Computed values

Q: What does HSE give for a trivalent carbon defect bonded to three silicon atoms near the interface of SiO2 on the polar faces of 4H-SiC (1.0 Å deep in 4H-SiC, interface 2, C-face (000-1) 4H-SiC/SiO2) (remark: one site in one model; this method failed its lab check)?
A: The ε_vert(0 → -1) − E_VBM of 4H-SiC is 2.37 eV, the energy gained by relaxing the defect in charge state -1 from the geometry of charge state 0 is 0.61 eV, the ε_vert(-1 → 0) − E_VBM of 4H-SiC is 1.16 eV, the energy gained by relaxing the defect in charge state 0 from the geometry of charge state -1 is 0.61 eV and the mass-weighted displacement ΔQ between charge states 0 and -1 is 1.3 amu^½ Å.